With PBEsol ΔSCF on r2SCAN+rVV10 geometries, we obtain for a surface Hf atom (bonded to 6 O, and to Br of the adsorbate; 1.9 Å below the adsorbate-free surface's top heavy atom) beside intact adsorbed Br2 on hydroxylated monoclinic HfO2(-111), with 2.3 terminal OH and 2.3 bridging OH per nm² (coverage 0.76 per nm²) (remark: its lab check passed, but had no case like this; less sure for a transition metal in a compound) a binding energy offset of the hafnium 4f7/2 photoemission peak from the substrate's own peak of 0.14 eV.